First-principles data

a-In–Ga–Zn–O with cation ratio In:Ga:Zn = 1:2:1, O atom (neighbours Ga at 1.85 Å (which has 4 O), Ga at 1.86 Å (4 O), Zn at 2.03 Å (4 O); 3.43 Å from the defect) at an O vacancy (charge 0; the missing O was bonded to 1 In, 1 Ga and 1 Zn; nearest metals In at 1.3 Å, Ga at 1.7 Å, Zn at 3.2 Å, In at 3.4 Å and Zn at 3.5 Å), convolved with a 1 eV broadening function, energies calibrated on the observed peak of ZnO
functional: LAK with a full core hole on r2SCAN geometries
remark: not checked against measurements; a learned potential made the glass; includes a lasting rearrangement of the glass
peak cross-section of the O K-edge absorption (1st of 2 peaks): 1.28 Mb
peak cross-section of the O K-edge absorption (2nd of 2 peaks): 0.86 Mb

clean Ru(0001) surface, band of the C-C stretch of CH bonded to two C and Ru (mixed with the skeletal bend at Ru bonded to two C and 9 Ru; bend of CH bonded to two C and Ru; the 3rd highest in wavenumber of 4 such; one mode per cell) at the reacting site after the step C5H5* → C5H4* + H* (earlier: Cp is adsorbed alone), slab model with a cell area of 1.0 nm²
functional: DFT (PBEsol)
remark: such values missed their lab check in r2SCAN+rVV10; the product may have lower forms
harmonic wavenumber: 986 cm-1

clean Mo(110) surface, band of the bend of CH bonded to two C and two Mo (mixed with the skeletal bend at CH bonded to two C and two Mo; the 7th highest in wavenumber of 7 such; 3 modes per cell) at the reacting site after the step RuCp2 → Ru(C5H5)* + C5H5*, slab model with a cell area of 1.1 nm²
functional: DFT (PBEsol)
remark: not checked against measurements; the product may have lower forms
infrared intensity (per cell, field normal to the surface): 1.6 km/mol

α-cristobalite SiO₂(101) surface with 4.9 single silanol groups per nm², Ti atom (in C12H21O5Ti; bonded to 2 O and 3 C, and to O of the surface) of the adsorbed product of the step O-Ti(C5Me5)(OMe)2* + O3 → O-Ti(OMe)2(C5Me5O3)* (earlier: Ti(C5Me5)(OMe)3 binds at O-H and loses OMe as MeOH), 0.61 nm⁻² coverage
functional: r2SCAN ΔSCF on r2SCAN+rVV10 geometries
remark: its lab check passed, but had no case like this; its calibration, in a metal, may not carry over; the product may have lower forms; less sure for a transition metal in a compound
core-level Ti 2p3/2 binding energy (from the vacuum level of the adsorbate-free surface, calibrated to one measured line): 462.37 eV

rock-salt MgO with 2 Zr for Mg and 4 Li for Mg in 16 formula units, lowest arrangement found, stress-free, space group C2/m
functional: r2SCAN+rVV10
remark: not checked against measurements
mean bond length of Li: 2.138 Å
shortest bond of Li: 2.035 Å
effective coordination number of Li: 5.4
largest displacement of Li from its ideal site: 0.20 Å
mean bond length of Mg: 2.096 Å
shortest bond of Mg: 2.018 Å

reactant complex of the gas-phase abstraction Cu(iPr-amd) + NH2 → Cu(CH3CH(CH3)NC(CH2)NCH(CH3)CH3) + NH3, doublet; iPr-amd: N,N'-diisopropylacetamidinate
functional: PW6B95-D3(BJ)//ωB97X-D3(BJ)
remark: not checked against measurements
enthalpy at 298 K relative to the separated reactants: -235.9 kJ/mol

wurtzite ZnO (P63mc), Cu on Zn's site next to Mg on Zn's site, charge +1, spin 1, about C1 symmetry, nucleus: O with 1 Cu at 1.89 Å, 1 Mg at 1.97 Å and 2 Zn at 2.03 to 2.04 Å, 1.89 Å from the atom with the most spin
functional: PBEsol on HSE06 geometries
remark: the sign means little, as η is near 1
quadrupole coupling eQVzz/h of ¹⁷O: 3.08 MHz

Gd-doped tetragonal (P42/nmc) Hf₀.₅Zr₀.₅O₂ with Gd on 12.5% of cation sites and compensating vacancies on 3.12% of O sites, in-plane lattice fixed to the polar phase's (001) plane at -2% biaxial strain, most stable orientation of this phase, one Hf₁₄Zr₁₄Gd₄O₆₂ special quasirandom structure
functional: r2SCAN+rVV10
remark: this method missed its lab check; the tetragonal cell is distorted, and is tetragonal only on average; nearer to cubic than to tetragonal
energy relative to the polar Pca21 film: -35.1 meV per formula unit

the reaction Ir(MeCp)(cod)* → Ir(cyclo[C(CH2)CHCHCHCH])(cod)* + H* on Ir(211) precovered with 7.7 NH per nm², 1.82 nm² cell, cod: 1,5-cyclooctadiene
functional: harmonic transition-state theory on r2SCAN+rVV10//rev-vdW-DF2
remark: the same calculation in rev-vdW-DF2 missed its lab check on clean surfaces' barriers; may be too fast, as any rise to the separated fragments isn't counted
log10 of the forward rate constant in s⁻¹ (200 °C): -0.3
log10 of the forward rate constant in s⁻¹ (300 °C): 2.0
log10 of the forward rate constant in s⁻¹ (400 °C): 3.6
log10 of the reaction probability per collision from the gas (300 °C, if the layer doesn't block it): -5.2

a-In–Ga–Zn–O with cation ratio In:Ga:Zn = 3:1:1, In atom (bonded to 5 O and 1 H; to 6 O without the defect; 2.29 Å from the defect) at interstitial H (charge -1; as H on metal; nearest metals In at 1.8 Å, In at 2.3 Å, In at 2.7 Å, In at 3.0 Å and Ga at 3.2 Å)
functional: HSE06 on r2SCAN geometries
remark: such values missed their lab check, which had only other elements; a learned potential made the glass; usually not the lowest form at this charge
quadrupole coupling C_Q of ¹¹⁵In: 280 MHz

V_O complex with 2 N replacing 2 neighboring O, near the a-Al₂O₃/a-InGaZnO₄ interface, 0.6 Å deep in a-Al₂O₃, measured from interface 1
functional: r2SCAN meta-GGA
remark: one site in one model; one charge is only metastable; involves a charge at which two N have bonded as N2 or its anion; a nearby site is lower; a lower state of another sort isn't counted; the defect moves or rebonds away from this site; includes a wider rearrangement of the stack; an unsure charge correction; the same calculation in HSE06 missed its lab check
transition level above valence band of amorphous InGaZnO4 (+5/+4): 1.84 eV

hafnium nitride HfN (Fm3̄m)
functional: PBEsol on rescaled r2SCAN geometries
remark: not checked against measurements
bulk ballistic conductance per area at 300 K (along [011]): 1.17 ×10¹⁵ S/m²

bare W(110), surface W atom (bonded to 10 W, and to Si and I of the adsorbate; 0.1 Å above the adsorbate-free surface's top heavy atom; one of 2 alike) beside intact adsorbed SiH2I2, coverage 0.88 per nm²
functional: r2SCAN ΔSCF on r2SCAN+rVV10 geometries
remark: its lab check passed, but had no case like this; at best metastable, as a reacted form is lower
core-level W 4f7/2 binding energy (from the Fermi level, calibrated to one measured line): 31.25 eV
core-level W 4f7/2 binding-energy shift (relative to the substrate's own line): -0.15 eV
initial-state part of the W 4f7/2 shift (relative to the substrate's own line): 0.03 eV
final-state (screening) part of the W 4f7/2 shift (relative to the substrate's own line): -0.18 eV

amorphous In-Zn oxide (In:Zn = 1:3), Zn atom (bonded to 4 O at 1.89 to 2.07 Å), defect-free, quenched sample 5
functional: r2SCAN with semicore states
remark: such values missed their lab check; a learned potential made the glass; the sign means little, as η is near 1
quadrupole coupling C_Q of ⁶⁷Zn: 19.1 MHz

HfZrO4 (Pc), Sr on Hf's site next to Ta on Hf's site, polar orthorhombic phase, Hf and Zr in alternate (001) planes, charge -2, spin 1/2, about C1 symmetry, nucleus: Hf with 7 O at 2.03 to 2.26 Å, 3.75 Å from the atom with the most spin
functional: r2SCAN on HSE06 geometries
net spin on the atom (in its Voronoi cell): 0.007 electrons

Al(CH₃)₂F/Pt(111)
functional: detailed balance with unit sticking on optB88-vdW//rev-vdW-DF2
remark: the same calculation in rev-vdW-DF2 missed its lab check on binding energies; a bond is so stretched that an adsorbate may be little more than its pieces
log10 of the desorption rate constant in s⁻¹ (200 °C): -5.2
log10 of the desorption rate constant in s⁻¹ (300 °C): -1.1
log10 of the desorption rate constant in s⁻¹ (400 °C): 1.7

O₂Si≡Si• centre near the SiO₂/Si(110) interface, 1.4 Å into the amorphous SiO2 from interface 1, total charge 0, reaction: Si-Cl + H2O → Si-OH + HCl
functional: r2SCAN + transition-state theory with a kT/h prefactor
remark: one path at one site in one model; a higher saddle may be missing; not checked against measurements
log10 of the zero-point-corrected forward rate per second (at 125 °C): -0.9
log10 of the zero-point-corrected forward rate per second (at 400 °C): 5.0
log10 of the zero-point-corrected reverse rate per second (at 125 °C): -2.7
log10 of the zero-point-corrected reverse rate per second (at 400 °C): 3.9

gas-phase formation of SiCl₃OC(CH₃)(O) and HCl from SiCl₄ and CH₃C(O)OH by protonolysis
functional: ωB97X-D3(BJ)
activation entropy at 298 K and 1 bar (from separated reactants, singlet path): -170.1 J/(mol K)
zero-point contribution to the activation enthalpy (from separated reactants, singlet path): -5.7 kJ/mol

bare anatase TiO2(101), ordered monolayer of the carboxylic acid C8H8O2 (R-COOH → RCOO* + H*, R = benzyl, H* on a surface anion), 5.17 molecules per nm², 2 per cell
functional: r2SCAN+rVV10 on rev-vdW-DF2 geometries
remark: this kind of calculation missed its lab check; such changes were mostly too negative
change in work function on coating (the step in the vacuum level, with no band bending): -0.73 eV

amorphous indium zinc oxide with an atomic In:Zn ratio of 5:1, In atom (bonded to 6 O at 2.10 to 2.22 Å), non-defective cell, melt-quench realization 3
functional: r2SCAN with semicore states
remark: such values missed their lab check, which had only other elements; a learned potential made the glass
quadrupole coupling C_Q of ¹¹⁵In: -158 MHz

amorphous GeSe2, one He atom, at one cell's bottleneck, centred 2.21 Å from the nearest atom of the undisturbed glass, closest contact He to Se 2.81 Å
functional: r2SCAN on r2SCAN+rVV10 geometries
remark: not checked against measurements; a learned potential made the glass
barrier to permeation (highest point of the easiest path through the glass, relative to the free gas): 0.36 eV
barrier to diffusion (highest point of the easiest path through the glass, relative to the lowest site): 0.34 eV

HNMe2 adsorbed on Si(111), with one F on each top Si atom, intact molecule, surface coverage 0.87 nm^-2
functional: r2SCAN+rVV10
remark: an idealized termination; some Bader basins are ill defined
net Bader charge on the adsorbate: 0.10 e

monoclinic HfO₂ (P2₁/c), nearest-neighbor F(O)–Sn(Hf) pair, charge 0, spin 1/2, on the O site with 3 Hf at a mean 2.08 Å, about C1 symmetry, nucleus: O with 2 Hf at 2.01 to 2.10 Å and 1 Sn at 2.05 Å, 2.05 Å from the atom with the most spin
functional: DD-PBE0 on HSE06 geometries
remark: this charge is never the stable one
isotropic ¹⁷O hyperfine coupling a: -71.1 MHz
axial ¹⁷O hyperfine coupling b (A∥ = a + 2b): -11.5 MHz
quadrupole coupling eQVzz/h of ¹⁷O: -2.27 MHz
net spin on the atom (in its Voronoi cell): 0.074 electrons

wurtzite GaN with Be on 25% of the cation sites and Ge on 25% of the cation sites, stress-free, one quasi-random Ga24Be12Ge12N48 cell, uniform polarization reversal through the layered hexagonal structure
functional: HSE06 on r2SCAN+rVV10 geometries
calculated band gap (at the transition state): 1.90 eV

a-InGaZnO₄ with OH coverage of 6.9 nm⁻², Sn atom (in C4H13N2OSn; bonded to O and 2 N, and to 3 O of the surface) of the adsorbed product of the step O-Sn(NMe2)3* + H2O → O-Sn(NMe2)2(OH)* + HNMe2 (earlier: Sn(NMe2)4 binds at O-H and loses NMe2 as HNMe2), 0.86 nm⁻² coverage
functional: r2SCAN+rVV10
remark: one small patch, and a learned potential made the glass; the surface is metastable, as it has a lower form; the product may have lower forms
bond length Sn-O: 2.01 Å
shortest bond length Sn-N: 2.05 Å
longest bond length Sn-N: 2.23 Å
shortest bond length Sn-O (to the surface): 2.15 Å
longest bond length Sn-O (to the surface): 2.22 Å
height above the adsorbate-free surface's top heavy atom: 0.4 Å

vapor-phase protolysis RuOF₄ + (CH₃)₂NNH₂ -> RuO(CH₃N(CH₃)NH)F₃ + HF
functional: ωB97X-D3(BJ)
activation entropy at 298 K and 1 bar (from separated reactants, singlet path): -173.9 J/(mol K)
zero-point contribution to the activation enthalpy (from separated reactants, singlet path): -5.5 kJ/mol

short-circuited Ag(001)/PbZr₀.₅Ti₀.₅O₃(001)/Ag(001) capacitor with a tetragonal P4mm film, 16 cation planes thick, ending in (Zr,Ti)O2 below and PbO above, ordered alloy, fcc Ag strained to fit the film, single domain, polarized toward the top interface
functional: RPBE on r2SCAN+rVV10 geometries
remark: not checked against measurements; sensitive to the k-mesh
out-of-plane electric field in the film (negative if it opposes the polarization): -2.2 MV/cm

zincblende SiGe, Ni(Si), an ordered alloy, charge -2, spin 1, about C3v symmetry, nucleus: Ge with 1 Ni at 2.33 Å and 3 Si at 2.39 to 2.41 Å, 2.33 Å from the atom with the most spin, mean of 3 alike
functional: HSE06 hybrid DFT
net spin on the atom (in its Voronoi cell): 0.080 electrons
net s spin on the atom (in its PAW sphere): 0.017 electrons
net p spin on the atom (in its PAW sphere): 0.022 electrons
net d spin on the atom (in its PAW sphere): 0.001 electrons

gas-phase dissociation BMe2(dmae) → BMe(dmae) + CH3, dmae: 2-dimethylaminoethoxo
functional: PBE0-D3(BJ)//ωB97X-D3(BJ)
remark: not checked against measurements
bond dissociation energy at 0 K: 3.93 eV

InN (P63mc) with Si on 6.25% of the In sites (2.0×10²¹ cm⁻³), periodic array of neutral dopants, at the undoped r2SCAN lattice, no spin-orbit coupling
functional: TASK on r2SCAN geometries
remark: not checked against measurements
number of free electrons per dopant: 1

clean AlAs(001)-c(4×4)β, reaction AsH3(g) → AsH2* + H* (dissociative adsorption) at the two atoms of one dimer (bare As and bare As), the dimer is the middle one of its block, 1.28 nm² cell
functional: RPBE//r2SCAN+rVV10
remark: not checked against measurements; other bonds change too
reaction energy (from the separated reactants to the product): 1.35 eV

Al7BN8 (Cm), Ir on B's site, an ordered alloy
functional: HSE06 hybrid DFT
remark: spin-orbit coupling matters here, and is left out; less sure for a partly filled d or f shell; the host's gap may be too narrow
transition level above valence band (+2/+1): 1.20 eV
transition level below conduction band (+2/+1): 3.84 eV
transition level above valence band (+1/0): 1.80 eV
transition level below conduction band (+1/0): 3.25 eV
transition level above valence band (0/-1): 2.99 eV
transition level below conduction band (0/-1): 2.05 eV